CuBi2VO6 (C2/m) / PET-OMat-S (machine-learned potential) / modulus of rigidity (Hill average) 33.30 GPa / aggregate Young's modulus Y (VRH) 89.92 GPa / Poisson's ratio (Voigt–Reuss–Hill average) 0.350 / v_L (polycrystal) 4.249 km s⁻¹ / transverse wave speed c_T in a polycrystalline solid 2.041 km s⁻¹ / θ_D from elastic constants 290.1 K
KCuF2 (potassium copper fluoride) (R-3m, No. 166) / SevenNet-l3i5 (machine-learned potential) / modulus of rigidity (Hill average) 3.78 GPa / aggregate Young's modulus Y (VRH) 10.74 GPa / single-crystal elastic constant C11 22.15 GPa / single-crystal elastic constant C12 15.74 GPa / single-crystal elastic constant C13 23.06 GPa / single-crystal elastic constant C33 64.28 GPa
Ti2SiMoC4 (P3m1, No. 156) / PET-OMat-S (machine-learned potential) / modulus of rigidity (Hill average) 58.15 GPa / aggregate Young's modulus Y (VRH) 157.4 GPa / single-crystal elastic constant C11 264.7 GPa / single-crystal elastic constant C12 123.4 GPa / single-crystal elastic constant C13 134.4 GPa / single-crystal elastic constant C33 301.7 GPa
Ta2HfSi6 (C222) / PET-OMat-S (machine-learned potential) / modulus of rigidity (Hill average) 114.1 GPa / aggregate Young's modulus Y (VRH) 278.8 GPa / Poisson's ratio (Voigt–Reuss–Hill average) 0.222 / v_L (polycrystal) 6.086 km s⁻¹ / transverse wave speed c_T in a polycrystalline solid 3.640 km s⁻¹ / θ_D from elastic constants 484.3 K
Cd-Pt-Ni-Pb compound CdPtNiPb (F-43m, No. 216) / SevenNet-0 (machine-learned potential) / modulus of rigidity (Hill average) 7.57 GPa / aggregate Young's modulus Y (VRH) 22.25 GPa / single-crystal elastic constant C11 120.6 GPa / single-crystal elastic constant C12 119.2 GPa / single-crystal elastic constant C44 22.04 GPa / Poisson's ratio (Voigt–Reuss–Hill average) 0.469
MnCd3O4 (Pmmm) / MACE-MPA-0 (machine-learned potential) (remark: not the ground state) / modulus of rigidity (Hill average) 46.95 GPa / aggregate Young's modulus Y (VRH) 126.2 GPa / Poisson's ratio (Voigt–Reuss–Hill average) 0.344 / v_L (polycrystal) 5.237 km s⁻¹ / transverse wave speed c_T in a polycrystalline solid 2.553 km s⁻¹ / θ_D from elastic constants 361.8 K
Sc2Co2MnCuGe4 (C222) / MACE-MPA-0 (machine-learned potential) / modulus of rigidity (Hill average) 48.83 GPa / aggregate Young's modulus Y (VRH) 128.1 GPa / Poisson's ratio (Voigt–Reuss–Hill average) 0.312 / v_L (polycrystal) 5.173 km s⁻¹ / transverse wave speed c_T in a polycrystalline solid 2.705 km s⁻¹ / θ_D from elastic constants 362.6 K
LaNiGe (lanthanum nickel germanide) (I4_1md, No. 109) / PET-OMat-S (machine-learned potential) / modulus of rigidity (Hill average) 23.30 GPa / aggregate Young's modulus Y (VRH) 64.04 GPa / single-crystal elastic constant C11 110.2 GPa / single-crystal elastic constant C12 61.16 GPa / single-crystal elastic constant C13 76.77 GPa / single-crystal elastic constant C33 120.7 GPa
CaZn2TeO6 (R3) / MACE-MPA-0+D3(BJ) (machine-learned potential) / modulus of rigidity (Hill average) 49.25 GPa / aggregate Young's modulus Y (VRH) 131.1 GPa / single-crystal elastic constant C11 218.4 GPa / single-crystal elastic constant C12 111.7 GPa / single-crystal elastic constant C13 84.93 GPa / single-crystal elastic constant C33 176.7 GPa
Rb2KTlCl4 (rubidium potassium thallium chloride) (P2/m, No. 10) / GGA-PBEsol / modulus of rigidity (Hill average) 8.64 GPa / aggregate Young's modulus Y (VRH) 22.46 GPa / Poisson's ratio (Voigt–Reuss–Hill average) 0.301 / v_L (polycrystal) 2.943 km s⁻¹ / transverse wave speed c_T in a polycrystalline solid 1.571 km s⁻¹
Ba2PdO4 (Cmmm) / SevenNet-l3i5 (machine-learned potential) / modulus of rigidity (Hill average) 32.91 GPa / aggregate Young's modulus Y (VRH) 85.72 GPa / Poisson's ratio (Voigt–Reuss–Hill average) 0.302 / v_L (polycrystal) 4.719 km s⁻¹ / transverse wave speed c_T in a polycrystalline solid 2.513 km s⁻¹ / θ_D from elastic constants 306.6 K
Hf3Zr (Pmm2) / PET-OMAD-S (machine-learned potential) / modulus of rigidity (Hill average) 42.00 GPa / aggregate Young's modulus Y (VRH) 109.8 GPa / Poisson's ratio (Voigt–Reuss–Hill average) 0.307 / v_L (polycrystal) 3.562 km s⁻¹ / transverse wave speed c_T in a polycrystalline solid 1.880 km s⁻¹ / θ_D from elastic constants 223.7 K
Mg2ZrO4 (magnesium zirconium oxide) (Pbam, No. 55) / PET-MAD-S 1.6 (machine-learned potential) / modulus of rigidity (Hill average) 79.28 GPa / aggregate Young's modulus Y (VRH) 201.1 GPa / Poisson's ratio (Voigt–Reuss–Hill average) 0.268 / v_L (polycrystal) 7.699 km s⁻¹ / transverse wave speed c_T in a polycrystalline solid 4.332 km s⁻¹ / θ_D from elastic constants 636.8 K
Sr-Mg-Ag-Sn compound SrMgAgSn2 (I-4m2, No. 119) / SevenNet-l3i5 (machine-learned potential) / modulus of rigidity (Hill average) 12.26 GPa / aggregate Young's modulus Y (VRH) 33.37 GPa / single-crystal elastic constant C11 56.50 GPa / single-crystal elastic constant C12 26.07 GPa / single-crystal elastic constant C13 33.53 GPa / single-crystal elastic constant C33 62.59 GPa
AgSeO3 (P2_1/m, No. 11) / GGA-PBEsol / modulus of rigidity (Hill average) 35.63 GPa / aggregate Young's modulus Y (VRH) 93.40 GPa / Poisson's ratio (Voigt–Reuss–Hill average) 0.311 / v_L (polycrystal) 4.496 km s⁻¹ / transverse wave speed c_T in a polycrystalline solid 2.356 km s⁻¹
AgLi2PO4 (I-42m, No. 121) / PET-MAD-S 1.6 (machine-learned potential) / modulus of rigidity (Hill average) 32.91 GPa / aggregate Young's modulus Y (VRH) 86.02 GPa / single-crystal elastic constant C11 137.6 GPa / single-crystal elastic constant C12 65.56 GPa / single-crystal elastic constant C13 59.63 GPa / single-crystal elastic constant C33 71.53 GPa
Ag3ZrF7 (silver zirconium fluoride) (Cm, No. 8) / SevenNet-0 (machine-learned potential) / modulus of rigidity (Hill average) 5.88 GPa / aggregate Young's modulus Y (VRH) 16.23 GPa / Poisson's ratio (Voigt–Reuss–Hill average) 0.379 / v_L (polycrystal) 2.433 km s⁻¹ / transverse wave speed c_T in a polycrystalline solid 1.073 km s⁻¹ / θ_D from elastic constants 142.5 K
SrIr3Ga2 (P6/mmm) / PET-OMat-S (machine-learned potential) / modulus of rigidity (Hill average) 68.12 GPa / aggregate Young's modulus Y (VRH) 177.4 GPa / single-crystal elastic constant C11 223.1 GPa / single-crystal elastic constant C12 99.61 GPa / single-crystal elastic constant C13 110.6 GPa / single-crystal elastic constant C33 263.4 GPa
Mo-Ni compound MoNi2 (P6/mmm, No. 191) / EAM (force field) / modulus of rigidity (Hill average) 48.42 GPa / aggregate Young's modulus Y (VRH) 129.2 GPa / single-crystal elastic constant C11 222.5 GPa / single-crystal elastic constant C12 102.7 GPa / single-crystal elastic constant C13 65.64 GPa / single-crystal elastic constant C33 255.9 GPa
Ti-W-Pt-Al compound TiWPtAl3 (Amm2, No. 38) / SevenNet-0 (machine-learned potential) / modulus of rigidity (Hill average) 26.02 GPa / aggregate Young's modulus Y (VRH) 73.91 GPa / Poisson's ratio (Voigt–Reuss–Hill average) 0.420 / v_L (polycrystal) 4.537 km s⁻¹ / transverse wave speed c_T in a polycrystalline solid 1.684 km s⁻¹ / θ_D from elastic constants 229.2 K
NbZrSi2Sb2 (P4mm, No. 99) / PET-OMat-S (machine-learned potential) / modulus of rigidity (Hill average) 81.23 GPa / aggregate Young's modulus Y (VRH) 196.9 GPa / single-crystal elastic constant C11 189.2 GPa / single-crystal elastic constant C12 70.16 GPa / single-crystal elastic constant C13 72.39 GPa / single-crystal elastic constant C33 219.3 GPa
GaAl2N3 (Imm2) / PET-OMAD-S (machine-learned potential) / modulus of rigidity (Hill average) 109.1 GPa / aggregate Young's modulus Y (VRH) 274.8 GPa / Poisson's ratio (Voigt–Reuss–Hill average) 0.259 / Vickers hardness H_V from an empirical formula 16.48 GPa / v_L (polycrystal) 8.885 km s⁻¹ / transverse wave speed c_T in a polycrystalline solid 5.065 km s⁻¹
Ta3W5 (Im-3m) / PET-OMat-S (machine-learned potential) / modulus of rigidity (Hill average) 85.22 GPa / aggregate Young's modulus Y (VRH) 229.8 GPa / single-crystal elastic constant C11 377.5 GPa / single-crystal elastic constant C12 190.5 GPa / single-crystal elastic constant C44 80.12 GPa / Poisson's ratio (Voigt–Reuss–Hill average) 0.348
Ga3BP3Sb (P3m1, No. 156) / PET-OMAD-S (machine-learned potential) / modulus of rigidity (Hill average) 33.83 GPa / aggregate Young's modulus Y (VRH) 88.66 GPa / single-crystal elastic constant C11 112.6 GPa / single-crystal elastic constant C12 49.34 GPa / single-crystal elastic constant C13 53.33 GPa / single-crystal elastic constant C33 180.9 GPa
Gd3RbTl2S6 (gadolinium rubidium thallium sulfide) (C2/m, No. 12) / PET-OMat-S (machine-learned potential) / modulus of rigidity (Hill average) 25.41 GPa / aggregate Young's modulus Y (VRH) 63.68 GPa / highest phonon frequency at q = 0 for the cell used in the calculation 252.5 cm-1 / mixing energy relative to GdTlS2 and GdRbS2 in the R-3m structure -2.388 meV/atom / Poisson's ratio (Voigt–Reuss–Hill average) 0.253 / v_L (polycrystal) 3.630 km s⁻¹
Pt2AgB (R3m) / PET-OMat-S (machine-learned potential) / modulus of rigidity (Hill average) 27.41 GPa / aggregate Young's modulus Y (VRH) 77.18 GPa / single-crystal elastic constant C11 154.8 GPa / single-crystal elastic constant C12 120.0 GPa / single-crystal elastic constant C13 130.8 GPa / single-crystal elastic constant C33 205.5 GPa
Rb2NaInI4 (rubidium sodium indium iodide) (P2/m, No. 10) / GGA-PBEsol / modulus of rigidity (Hill average) 6.10 GPa / aggregate Young's modulus Y (VRH) 15.97 GPa / Poisson's ratio (Voigt–Reuss–Hill average) 0.310 / v_L (polycrystal) 2.351 km s⁻¹ / transverse wave speed c_T in a polycrystalline solid 1.234 km s⁻¹
ordered Cd0.2Hg0.8Se (I-4, No. 82) / N12 / modulus of rigidity (Hill average) 15.26 GPa / aggregate Young's modulus Y (VRH) 41.25 GPa / single-crystal elastic constant C11 62.79 GPa / single-crystal elastic constant C12 35.81 GPa / single-crystal elastic constant C13 40.86 GPa / single-crystal elastic constant C33 57.57 GPa
Hf-Ag-Zn compound HfAgZn (P4/nmm, No. 129) / PET-MAD-S 1.6 (machine-learned potential) / modulus of rigidity (Hill average) 32.42 GPa / aggregate Young's modulus Y (VRH) 87.20 GPa / single-crystal elastic constant C11 129.2 GPa / single-crystal elastic constant C12 63.17 GPa / single-crystal elastic constant C13 87.73 GPa / single-crystal elastic constant C33 107.2 GPa
Cu-In-Sn compound CuInSn (P4/nmm, No. 129) / PET-OMat-S (machine-learned potential) / modulus of rigidity (Hill average) 19.38 GPa / aggregate Young's modulus Y (VRH) 52.18 GPa / single-crystal elastic constant C11 82.39 GPa / single-crystal elastic constant C12 50.23 GPa / single-crystal elastic constant C13 38.54 GPa / single-crystal elastic constant C33 89.70 GPa
YSc2GaC (yttrium scandium gallium carbide) (P4/mmm, No. 123) / SevenNet-l3i5 (machine-learned potential) / modulus of rigidity (Hill average) 51.79 GPa / aggregate Young's modulus Y (VRH) 129.9 GPa / single-crystal elastic constant C11 195.6 GPa / single-crystal elastic constant C12 56.48 GPa / single-crystal elastic constant C13 31.73 GPa / single-crystal elastic constant C33 168.7 GPa
Ba-Au-In compound BaAuIn (P-6m2, No. 187) / PET-MAD-S 1.6 (machine-learned potential) / modulus of rigidity (Hill average) 14.95 GPa / aggregate Young's modulus Y (VRH) 40.01 GPa / single-crystal elastic constant C11 74.67 GPa / single-crystal elastic constant C12 49.56 GPa / single-crystal elastic constant C13 30.20 GPa / single-crystal elastic constant C33 39.03 GPa